Calculated properties

r2SCAN gives Mg2In8Ga [P4/mmm] a unscreened plasma energy of free electrons of 7.43 eV, a least unscreened plasma energy over polarisations of 6.86 eV, a lowest plasmon of 11.43 eV, a plasmonic quality −ε1/ε2 at 633 nm of 2.0, a sunlight absorbed by an opaque piece of 12 % and a daylight through a 10 nm film of 13 %.
r2SCAN predicts that In2MgSr3 [P4/mmm] has a unscreened plasma energy of free electrons of 4.65 eV, a least unscreened plasma energy over polarisations of 4.39 eV, a lowest plasmon of 9.80 eV, a plasmonic quality −ε1/ε2 at 633 nm of 0.67, a sunlight absorbed by an opaque piece of 34 % and a daylight through a 10 nm film of 39 %.
r2SCAN predicts that Hf2CN [P4/mmm] has a unscreened plasma energy of free electrons of 6.61 eV, a least unscreened plasma energy over polarisations of 6.47 eV, a lowest plasmon of 22.28 eV, a plasmonic quality −ε1/ε2 at 633 nm of 1.0, a sunlight absorbed by an opaque piece of 37 % and a daylight through a 10 nm film of 66 %.
r2SCAN predicts that Au2HfSc [P4/mmm] has a unscreened plasma energy of free electrons of 5.16 eV, a least unscreened plasma energy over polarisations of 4.93 eV, a lowest plasmon of 12.55 eV, a plasmonic quality −ε1/ε2 at 633 nm of 0.35, a sunlight absorbed by an opaque piece of 43 % and a daylight through a 10 nm film of 49 %.